First-principles data

| Formula | Space group | Method | ΔE<sub>mix</sub> vs. Fm-3m CaO and Fm-3m CdO [meV atom⁻¹] |
|---|---|---|---|
| CaCd<sub>3</sub>O<sub>4</sub> | Pm-3m | RPA@r2SCAN | -6.063 |